First-principles data

[PBEsol+D3] CaCd₂As₂ (P3̄m1, #164), -1.5% biaxial strain in the (0001) plane, other dimensions held: softest optical mode frequency at q = 0 (negative if unstable) = 70.22 cm^-1
[DFT (PBE)] TaW3N4 (Amm2): E_f = -0.35 eV atom⁻¹
[DFT (PBEsol)] CrNiSe₂ (P3̄m1, #164), at 7.5 GPa: magnetic moment per atom = 0.57 Bohr magnetons per atom
[PW91] Cd₂AsCl (P3m1, #156), +1% uniaxial strain along [0001] (remark: without LO-TO splitting): highest phonon wavenumber at q = 0 (without LO–TO splitting) = 204 cm^-1
[DFT-LDA] Cr₄TiVC₄ (C2/m, #12): DOS within ~0.2 eV of EF = 0.912 states/eV per atom
[DFT (PBEsol)] NiAg (R3̄m, #166): magnetic moment per atom = 0.11 Bohr magnetons per atom
[PET-MAD-S 1.6 (machine-learned potential)] TaNb₂W₄Al (P4/mmm, #123), +3.6% biaxial strain in the (110) plane, other dimensions held: strain energy = 58.41 meV atom⁻¹, average in-plane stress (tensile positive) = 14.57 GPa
[DFT (PBEsol)] Mg₂CdZnO₄ (Pm, #6) (remark: doubtful): mh* (harmonic average over directions) = 0.747 m0
[DFT-LDA] WMoTe4 (P-6m2) (remark: without LO-TO splitting): highest phonon wavenumber at q = 0 (without LO–TO splitting) = 295 cm^-1
[PET-OMAD-S (machine-learned potential)] α-Ti, +1.5% uniaxial strain along [0001] (remark: without LO-TO splitting): highest phonon wavenumber at q = 0 (without LO–TO splitting) = 206 cm^-1
[DFT (PBEsol)] Sn2Si4CGe5 (P3m1): volume = 21.6 Å³/atom
[Tersoff (force field)] ordered Ge₀.₆₂₅Si₀.₃₇₅ (Cm, #8): volume = 21.6 Å³/atom